{"formula": "V_Ga near the Al2O3/In0.5Ga0.5As(110) interface", "case": "5.0 Å into the In0.5Ga0.5As from interface 1, the upper (110) face of In0.5Ga0.5As against Al2O3, site bonded to 4 As", "xc": "hybrid DFT (HSE06)", "remark": "one site in one model; a metastable level; includes a wider rearrangement of the stack; not converged with the cell's size; this method missed its lab check", "vertical level above valence band of In0.5Ga0.5As (charge -2 to -3) [eV]": 0.77, "relaxation energy after the vertical transition (charge -2 to -3) [eV]": 0.44, "vertical level above valence band of In0.5Ga0.5As (charge -3 to -2) [eV]": 0.19, "relaxation energy after the vertical transition (charge -3 to -2) [eV]": 0.14, "mass-weighted displacement ΔQ between the charge states (-2/-3) [amu^½ Å]": 8.1}